First-principles data

Crystal	System	Functional	Remark	Result
clean (101) face of TiO2 in the anatase structure	intact adsorbed benzotriazole, 0.86 nm⁻² coverage	r²SCAN on r²SCAN+rVV10 geometries	-	change in vacuum level on adsorption (after minus before) -0.85 eV
a-InGaZnO (In:Ga:Zn = 2:3:1)	O atom (bonded to 2 In and 1 Ga; to 2 In, 1 Ga and 1 Zn without the defect; 2.85 Å from the defect) at an O vacancy (charge 0; the missing O was bonded to 2 In, 1 Ga and 1 Zn; nearest metals Zn at 1.4 Å, In at 1.8 Å, In at 2.3 Å, Ga at 2.7 Å and Ga at 3.8 Å)	HSE06 on r²SCAN geometries	such values missed their lab check; a learned potential made the glass	¹⁷O quadrupole coupling constant (C_Q) 4.83 MHz
a-InGaZnO (In:Ga:Zn = 2:1:1)	In atom (with a share of the trapped electrons; neighbours O at 2.11, 2.16, 2.27 and 2.48 Å; nearest metal In at 2.82 Å; 3.01 Å from the defect) at an O vacancy (charge 0; the missing O was bonded to 2 In, 1 Ga and 1 Zn; nearest metals Ga at 2.2 Å, Zn at 2.2 Å, In at 2.3 Å, In at 2.6 Å and In at 3.0 Å)	r²SCAN ΔSCF	not checked against measurements; a learned potential made the glass; includes a lasting rearrangement of the glass	In 3d core-level shift (CLS) from the mean In binding energy in the pristine film -0.49 eV
glassy InGaZnO4	reaction In-O + NH3 → In-NH2 + H-O of one molecule with one In-O bond, one reaction site selected for a low transition state, bond length 2.12 Å, 6 O on the attacked In, 1 Zn and 2 In on the leaving O, angles to that bond at O of 116° and 138°	rev-vdW-DF2 on r²SCAN+rVV10 geometries	the same calculation in r2SCAN+rVV10 missed its lab check on reaction energies; a learned potential made the glass; other bonds change too; the search is unsure in glasses with a metal	ΔEr with respect to the isolated gas molecule and the empty glass host (exothermic if < 0) 0.73 eV
first activated complex formed as HCl splits the gallium–nitrogen bond of GaCl2(H2O)-NHGa(OH)2(H2O) (a cluster mimicking GaN) in aqueous solution	3 further explicit waters, etchant at 1 mol/L, its parts already together, a path on which the metal first binds the new group; at this point: Ga-Cl forms	B3LYP-D4/C-PCM	-	length of the Ga–N bond to the leaving group 1.962 Å; imag. freq. (abs. value) 89 cm^-1; length of the forming Ga–Cl bond 2.829 Å; entering group–reaction centre–leaving group angle 82 °
gas-phase negative ion formation via e⁻ + TaCl3Br2 → TaCl2Br2 + Cl⁻	-	CCSD(T)//ωB97X-D3(BJ)	not checked against measurements	thermodynamic energy threshold E_thr at 0 K 0.03 eV
a-InZnO (In:Zn = 5:1)	In atom (bonded to 5 O; 3.87 Å from the defect) at an O vacancy (charge +2; the missing O was bonded to 3 In; nearest metals In at 1.9 Å, In at 2.1 Å, In at 3.0 Å, In at 3.6 Å and In at 3.7 Å)	DFT (r2SCAN)	not checked against measurements; a learned potential made the glass; includes a lasting rearrangement of the glass; without the cell's charged background, about 0.2 eV higher per unit of positive charge; with the core hole its sign may differ	initial-state In 1s binding energy relative to the average for indium in the defect-free film 0.25 eV; In 1s BE shift (initial state only, same atom, defective minus pristine) 0.19 eV
first transition state in the aqueous oxidation of the Si-Si bond of Si(OH)3-Si(SiH3)(GeH3)2 (a cluster model of SiGe) by H2O2	3 further explicit waters, etchant at 1 mol/L, multistep oxidation; at this point: Si-O forms and H transfer	B3LYP-D4/C-PCM	-	length of the Si–Si bond to the leaving group 2.359 Å; imag. freq. (abs. value) 501 cm^-1; length of the forming Si–O bond 2.017 Å; entering group–reaction centre–leaving group angle 84 °